r2SCAN meta-GGA gives one additional H atom incorporated in an amorphous Ta₅₀Si₂₀N₃₀ matrix (single-cell value, site of lowest energy, neighbors Ta (1.88 Å), Ta (1.91 Å), Ta (1.95 Å)) (remark: a learned potential made the glass) a vibrational frequency ν_min of H (lowest of 3 modes, fixed host) of 886 1/cm, a partial-Hessian vibrational frequency (only the H atom displaced, middle of three modes) of 1423 1/cm and a H vib. freq. (highest of 3, fixed host) of 1556 1/cm.

rev-vdW-DF2 gives the H/Ru(101̄0) penetration TS (Γ_H = 10.1 nm⁻² (7 atoms per cell), only the most weakly bound adatom displaced, between the most stable site 0–2.15 Å deep and the most stable site 2.15–4.3 Å deep) (remark: the saddle leads to a state with another adatom moved) a H local-mode frequency, lower of two normal to the migration path, host frozen of 1778 1/cm and a higher frequency of the two H modes orthogonal to the reaction coordinate in a rigid host of 1801 1/cm.

rev-vdW-DF2 predicts that the H penetration TS at ScSi(010) (Sc-terminated) (axes c < a < b, the most weakly bound atom of an adsorbed layer of 10.3 H atoms/nm² (6 per cell), with the others left on the surface, between its most stable site on the surface and that up to 2.15 Å deep) has a H local-mode frequency, lower of two normal to the migration path, host frozen of 1155 1/cm and a higher frequency of the two H modes orthogonal to the reaction coordinate in a rigid host of 1521 1/cm.

rev-vdW-DF2 predicts that subsurface interstitial H under the ferromagnetic Ni(100) surface (1.8 H atoms/nm², most stable site up to 2.15 Å deep) has a vibrational wavenumber of H in the frozen host (lowest of its three modes) of 740 1/cm, an intermediate frequency among the three frozen-host vibrational modes of the hydrogen atom of 797 1/cm and a frozen-host frequency of the hardest of the three vibrational modes of the hydrogen atom of 812 1/cm.

rev-vdW-DF2 gives H absorbed interstitially beneath the Si-terminated (021) surface of C49 TiSi₂ (axes a < c < b, the most weakly bound atom of an adsorbed layer of 9.8 H atoms/nm² (8 per cell), with the others left on the surface, most stable site up to 2.37 Å deep) (remark: the real surface would probably be partly covered by its own adatoms; metastable, as a structure with another adatom moved lies lower) a vibrational wavenumber of H in the frozen host (lowest of its three modes) of 761 1/cm, an intermediate frequency among the three frozen-host vibrational modes of the hydrogen atom of 995 1/cm and a frozen-host frequency of the hardest of the three vibrational modes of the hydrogen atom of 1378 1/cm.